Calculated properties

RPBE gives orthorhombic TmPtGa(210) surface in #62 a DFT-RPBE adsorption energy E_ads of N of -0.43 eV.

RPBE gives hexagonal Sr2Pd3(0001) surface in #194 a DFT-RPBE adsorption energy E_ads of N of 0.93 eV.

RPBE gives orthorhombic Mn3NiP2(102) surface in #26 a DFT-RPBE adsorption energy E_ads of N of -0.19 eV.

RPBE predicts that orthorhombic HoRh4Si2(410) surface in #62 has a DFT-RPBE adsorption energy E_ads of N of -0.04 eV.

RPBE predicts that cubic ordered Hf0.75Ti0.25C(100) surface in #221 has a DFT-RPBE adsorption energy E_ads of N of -0.17 eV.

RPBE gives the (210) surface of TiFeP in Pnma (slab: large) a DFT-RPBE adsorption energy E_ads of N of -1.20 eV.

RPBE predicts that the (110) surface of Mn2FeGe in F-43m (remark: relaxed again to a volume 8% smaller than its try's) has a DFT-RPBE adsorption energy E_ads of N of -0.99 eV.

RPBE gives orthorhombic ZrAuZn2(110) surface in #63 a DFT-RPBE adsorption energy E_ads of N of -0.44 eV.